Calculated properties

- 2H-CuInO2: DFT (PBE) (remark: doubtful: the gap is so narrow that the bands may be inverted) electron effective mass 0.48 m_0
- GeSi2O6 (space group C2), +1% uniaxial strain along [010]: DFT (PBE) distance from oxygen to the furthest atom in its first coordination sphere 1.755 Å, mean lateral strain ε_lat -0.129 %
- Sr3HfTiO7 (space group I4mm, #107): MACE-MPA-0 (machine-learned potential) (remark: without LO-TO splitting) highest optical phonon frequency at Γ 702 cm⁻¹
- Ge2As2O5 (space group P-3m1, #164): vdW-DF mean atomic volume 14 Å³/atom
- TaNb4N5 (space group Amm2, #38): DFT (r2SCAN) formation enthalpy -1.4 eV per atom
- Hf2ZrMoC4 (space group C2/m, #12): DFT (PBEsol) average DOS within approximately ±0.2 eV of the Fermi level 0.356 states/eV per atom
- VOCl (space group Pmmn, #59), biaxial ε∥ = +0.75%, (001) plane: rVV10 frequency of the lowest Γ-point optical mode (negative values denote imaginary frequencies) -148.5 cm⁻¹
- BaLa2TiO6 (space group R32, #155), under an applied pressure of 2 GPa: r2SCAN0 computed smallest valence-to-conduction band gap at the same k-point 4.574 eV